Computed values

Formula & Case & Method & Ge-N Wiberg bond order (bond to the leaving group) & net atomic charge of the germanium centre from intrinsic atomic orbitals [e] & net atomic charge of the leaving N from IAO population analysis [e] \\
\hline
fourth intermediate in the aqueous cleavage of the Ge-N bond of GeF3-NHGe(OH)3 (a cluster model of the oxidised surface of a nitride of Ge) by OH⁻ & 3 further explicit waters, etchant at 1 mol/L, associative path; at this point: adduct & ωB97M-V/SMD//B3LYP-D4 & 0.41 & 1.78 & -0.89 \\